* VMo2O6 [P42/mnm], (211) surface: r2SCAN+U+rVV10 E<sub>vac</sub> − E<sub>F</sub> 5.22 eV